Calculated properties

| formula | symmetry | case | theory | remark | result |
|---|---|---|---|---|---|
| ScB3N4 | Imm2 | - | PBE+D3(BJ) | - | DOS near EF (about ±0.2 eV) 0.190 states/eV per atom |
| Hg2Pb | Fd-3m | - | PBE | doubtful: the k-mesh, or the interpolation on it, may be too coarse | DOS near EF (about ±0.2 eV) 0.568 states/eV per atom |
| MoCrN2 | P4/mmm | - | LDA | - | DOS near EF (about ±0.2 eV) 0.786 states/eV per atom; average band velocity magnitude at EF 3.585 10⁵ m/s; near-EF spin polarization 13.51 %; maximum local spin moment 2.164 μ_B |
| ZrTiSi4 | Amm2 | +3% biaxial strain in the (001) plane | r2SCAN | - | DOS near EF (about ±0.2 eV) 0.248 states/eV per atom |
| CaSnNP | R3m | - | LDA | - | DOS near EF (about ±0.2 eV) 0.122 states/eV per atom |
| SnMgLi2 | Fm-3m | cell parameters taken from Li2MgPb | LDA | - | DOS near EF (about ±0.2 eV) 0.228 states/eV per atom; average band velocity magnitude at EF 8.055 10⁵ m/s |
| PtPdCo2 | P2_1/m | cell parameters taken from Co2PdNi | optB88-vdW | - | DOS near EF (about ±0.2 eV) 1.014 states/eV per atom; near-EF spin polarization -54.56 %; maximum local spin moment 1.706 μ_B |
| Cd3PbS4 | Cmmm | - | PBEsol | - | DOS near EF (about ±0.2 eV) 0.095 states/eV per atom |